## amorphous InGaZnO4 (cooled at 270 K/ps), O atom (of a hydroxyl; neighbours Zn at 2.05 Å (which has 4 O), In at 2.22 Å (5 O), In at 2.25 Å (6 O); H at 0.966 Å; 0.97 Å from the defect) at interstitial H (charge +1; as a hydroxyl; nearest metals Zn at 2.5 Å, In at 2.8 Å, In at 2.8 Å, Ga at 3.0 Å and In at 3.1 Å)
r²SCAN results
remark: such values missed their lab check; a learned potential made the glass
oxygen-17 quadrupolar coupling C_Q: -6.40 MHz
quadrupole asymmetry parameter η: 0.26

## acetylacetonate release IrO(acac)* → IrO* + acac* on iridium (211), acac: acetylacetonate
harmonic transition-state theory on RPBE//rev-vdW-DF2 results
remark: the barrier may be too low, as DFT didn't follow the whole path
log10 of the forward rate constant in s⁻¹ at 200 °C: 8.9
log10 of the forward rate constant in s⁻¹ at 300 °C: 9.5
log10 of the forward rate constant in s⁻¹ at 400 °C: 10.0
lg(k_rev/s⁻¹) at 300 °C, site-normalised, unit coverages: -0.2